Calculated properties

formula; symmetry; theory; result
AuPdRb2F6; Fm-3m, #225; DFT (r2SCAN); "ρ_calc 5.875 g/cm³; mean nearest-neighbour distance 2.299 Å; a-axis lattice constant 8.729 Å"
Ba5SSe4; Immm, #71; DFT (r2SCAN); "ρ_calc 4.778 g/cm³; mean nearest-neighbour distance 3.281 Å; a-axis lattice constant 4.665 Å; cell parameter along the b axis 6.605 Å; cell length c 23.34 Å; average distance from the Ba site to its 6 nearest neighbors 3.301 Å"
YLuMg; I4mm, #107; DFT (r2SCAN); "ρ_calc 5.625 g/cm³; mean nearest-neighbour distance 3.244 Å; a-axis lattice constant 3.675 Å; cell length c 12.60 Å; average distance from the Lu site to its 14 nearest neighbors 3.570 Å"
YBO3; Pnma; DFT (r2SCAN); "ρ_calc 4.284 g/cm³; mean nearest-neighbour distance 1.604 Å; a-axis lattice constant 5.976 Å; cell length c 4.449 Å; average distance from the B site to its 6 nearest neighbors 2.060 Å"